Simulation summary

According to DFT (PBE), BCSnV in P3m1 has a density of states within about 0.2 eV of the Fermi level of 0.559 states/eV per atom and a mean Fermi velocity of 2.467 10⁵ m/s. As measured, Fe (Im-3m) has a shear modulus of 83 GPa (298 K). As measured, Fe (α, bcc, Im-3m) has a Young's modulus of 207 GPa (298 K). At the DFT (r2SCAN) level, Fe in Fm-3m (remark: doubtful) shows a density of states within about 0.2 eV of the Fermi level of 1.565 states/eV per atom, a mean Fermi velocity of 3.829 10⁵ m/s, a shear modulus (Hill average) of 190.7 GPa, a Young's modulus (Hill average) of 477.1 GPa, an elastic constant C11 of 465.8 GPa and an elastic constant C12 of 245.6 GPa. At the r²SCAN+rVV10 level, Si2TaTi in P-6m2 shows a density of states within about 0.2 eV of the Fermi level of 0.407 states/eV per atom and a mean Fermi velocity of 7.041 10⁵ m/s. At the DFT (PBE) level, ordered NiSi0.25Ge0.75 in Pm shows a density of states within about 0.2 eV of the Fermi level of 0.283 states/eV per atom.